With LDA, we obtain for a Bi-on-Se substitution (BiSe) in silver indium selenide in No. 166 (sublattice concentration 1/26) (remark: doubtful: it includes the strain energy of another functional's geometry) a substitution energy E_sub of 1.30 eV.
Calculations on MgCdHgTe3(010) surface in No. 8 (4.6 Å slab) with HSEsol yield a theoretical band gap of 2.67 eV.
Calculations on Ba4SrPbCa2Se6S2 in No. 1 with r²SCAN yield an alloy formation enthalpy from the P1 parent compounds Ba2SrCaSe3S and Ba2PbCaSe3S of 0.496 meV per atom.
With PBEsol+D3(BJ), we obtain for Al2TeSe in P3m1 a theoretical maximum gap around the Fermi energy of 0.934 eV and a theoretical occupied-unoccupied gap of 0.934 eV.
Calculations on a Na-on-Sr substitution (NaSr) in SrMg2Bi2 in No. 2 (sublattice concentration 1/5) with r2SCAN+SOC (remark: doubtful: it includes the strain energy of another functional's geometry) yield a substitution energy E_sub of 1.36 eV.
Calculations on Ir4Sb4Te3S in No. 146 with HSE yield a ΔEf of -0.60 eV per atom.
Calculations on a neutral Sb-on-Pd antisite defect (SbPd) (site 1 of 4) in Cr2Pd9Sb in No. 123 (24 atoms per supercell) with HSE yield a DOS within ~0.4 eV of EF of 0.460 states/eV per atom, a spin polarisation near the Fermi level of 22.10 % and a max. atomic spin moment ms of 3.639 Bohr magnetons.
With BEEF-vdW, we obtain for LaCuGa in No. 189 (remark: doubtful: it includes the strain energy of another functional's geometry) a ΔEf of -0.43 eV per atom.
With r²SCAN, we obtain for Sc4GaAlN2(11-20) surface in No. 187 (8.0 Å slab) an average nearest-neighbor distance ⟨dNN⟩ of 2.268 angstrom, a slab thickness between the outermost nuclei of 6.350 angstrom and a minimum interatomic distance of 2.054 angstrom.
Calculations on a neutral Nb-on-Co antisite defect (NbCo) (site 2 of 2) in TiTaNb2Co8 in No. 115 (24 atoms per supercell) with r2SCAN+rVV10 (remark: doubtful) yield a DOS within ~0.4 eV of EF of 1.100 states/eV per atom, a spin polarisation near the Fermi level of -4.48 %, a M_tot per cell of 20.93 Bohr magnetons and a max. atomic spin moment ms of 1.600 Bohr magnetons.
Calculations on a neutral missing Ge atom (VGe) (site 13 of 13) in ordered Sn0.5Ge6.5C in No. 8 (48-atom supercell, referenced to the pure elements) with r²SCAN (remark: doubtful: a label or description may not fit the structure that was computed) yield a formation enthalpy of 0.53 eV.
Calculations on Ni5Si in No. 59 with GGA-PBEsol yield an isotropic aggregate VP of 6.396 km s⁻¹, a transverse wave speed cT in a polycrystalline solid of 3.138 km s⁻¹ and a Debye characteristic temperature from elastic data of 481.4 K.
Calculations on MnCo8(001) surface in No. 139 (6.9 Å slab) with GGA-PBEsol yield a total magnetic moment per atom of 1.87 μB per atom.
Calculations on Ni3Fe in No. 194 with LDA (VWN) yield a theoretical band gap of 0.00 eV.
Calculations on a P-on-As substitution (PAs) in SbAsTe3 in No. 62 (sublattice concentration 1/8) with HSE06+D3(BJ) yield a theoretical maximum gap around the Fermi energy of 0.623 eV and a theoretical occupied-unoccupied gap of 0.623 eV.
With r²SCAN, we obtain for Ga4SnSb2S in No. 42 a volume of 27.0 Å^3/atom.